Sb2Se3, sheet by PBEsol -> mean distance to the nearest neighbour 2.692 Å, height between the outermost atoms 6.027 Å, lattice constant a 3.972 Å, lattice constant b 9.943 Å, mean distance from Se to its nearest neighbour 2.698 Å
(100)-oriented CoNbGe2 surface (P4/nmm), 7.4 Å thick film by LDA -> density of states within about 0.2 eV of the Fermi level 0.692 states/eV per atom
Mn2Fe2NiPd2 (I4mm) by r2SCAN -> net moment 1.54 μB/atom
Co2CuAgAl4 (C222) by HSEsol -> theoretical band gap 0.00 eV
(001)-oriented KHg2AlS4 surface (I222), 12.7 Å thick film by PBEsol -> theoretical smallest direct gap 1.808 eV
GaAl5P3Sb3 (Pmm2), Ge-for-P substitution (Ge_P) (site 2 of 2), site fraction 1/6 by LDA -> theoretical gap between filled and empty levels 0.000 eV
(10-11)-oriented Au7Ag6 surface (R-3m), 13.9 Å thick film by vdW-DF-C09 (remark: doubtful: the k-mesh, or the interpolation on it, may be too coarse) -> density of states within about 0.2 eV of the Fermi level 0.262 states/eV per atom
(100)-oriented Tl2HSBr surface (P2_1/m), 12.0 Å thick film by r2SCAN -> electron affinity 2.76 eV
MoWO3 (R3c) by r2SCAN -> density of states within about 0.4 eV of the Fermi level 0.130 states/eV per atom, energy of mixing from Mo2O3 and W2O3 in the R-3c structure -10.81 meV/atom
Zr2NbTe6 (C2/m), sheet, 1 layer by LDA -> work function 4.98 eV
(100)-oriented YB2C surface (Pbam), 10.0 Å thick film by HSE12s -> density of states within about 0.2 eV of the Fermi level 0.173 states/eV per atom
Y2RuIr3Si4 (P-4m2) by LDA -> density of states within about 0.4 eV of the Fermi level 0.505 states/eV per atom
Sn3Ge2 (Imma) by r2SCAN -> theoretical band gap 0.00 eV
Hf12In3Ga (P4/mmm), neutral Hf vacancy (V_Hf) (site 2 of 5), simulation box of 32 atoms by PBEsol -> density of states within about 0.4 eV of the Fermi level 0.829 states/eV per atom
(010)-oriented Ge3Se2Te surface (P2_1/m), 10.1 Å thick film by vdW-DF2 -> ionization energy 5.03 eV
(110)-oriented Pd8Al2Sb surface (C2/m), 11.6 Å thick film by PET-MAD-S 1.6 (machine-learned potential) -> surface energy 1.61 J/m2
MnIrSi2 (C2/m) by r2SCAN -> elastic Debye temperature 464.5 K
(100)-oriented Ga3Al2As2Sb3 surface (I-4m2), 6.3 Å thick film by HLE17 (remark: doubtful: the cells may differ in a second way, such as a distortion that only some of them made, so their differences needn't come from the stated change) -> ionization energy 5.88 eV
Si7C3 (Cm), Sb substituting for Si (site 4 of 7), 1 in 21 by HSE06 -> substitution energy 1.64 eV
TiIrGe (Pnma), neutral H in an interstitial position (H_i), 24-atom cell, μ_i = μ_i(pure element) by r2SCAN+rVV10 -> defect formation energy 0.25 eV
Co4PdNi (P-6m2), (11-20) surface, 6.3 Å film by PBEsol -> work function 4.65 eV
Li2ReBr6 (P-31m), isolated sheet, 2 layers thick by HSE06 (remark: not the ground state) -> theoretical band gap 2.64 eV
HfW3N2 (P4mm), C-for-N substitution (C_N) (next to 4 Hf and 2 W), site fraction 1/8 by PBEsol -> substitution energy 1.89 eV
(311)-oriented VRh3 surface (Pm-3m), 6.8 Å thick film by HSE06 (remark: doubtful: it includes the strain energy of another functional's geometry) -> surface energy 2.81 J/m2
(110)-oriented PbSn2S2Se surface (Cmc2_1), 5.7 Å thick film by HISS (remark: doubtful: it includes the strain energy of another functional's geometry) -> surface energy 0.03 J/m2
(11-20)-oriented Cd2Zn3STe4 surface (R3m), 8.6 Å thick film by r2SCAN+rVV10 -> surface energy 0.29 J/m2
Ta3Nb2C5 (Immm), (001) surface, 15.7 Å film by r2SCAN -> work function 4.02 eV
(010)-oriented CsAuClF2 surface (C2/m), 9.8 Å thick film by r2SCAN+SOC -> surface energy 0.16 J/m2
(100)-oriented SrAu2SiSe4 surface (I222), 9.8 Å thick film by r2SCAN -> mean distance to the nearest neighbour 2.435 Å, distance between the film's outermost nuclei 10.27 Å, shortest distance between two atoms 2.262 Å
Ni5Ge, film with its surfaces parallel to the (100) planes, roughly 11 Å in thickness, outermost Ni sites occupied by Pt by HISS -> density of states within about 0.2 eV of the Fermi level 0.224 states/eV per atom, spin polarisation near the Fermi level -0.52 %, largest spin moment on one atom 0.980 μB
Ca2MgPt4Ge3 (C222), Au-for-Pt substitution (Au_Pt) (site 2 of 3), site fraction 1/12 by r2SCAN -> substitution energy 1.03 eV
TaMo3S7Se (P3m1) by SCAN+rVV10 -> density of states within about 0.4 eV of the Fermi level 0.189 states/eV per atom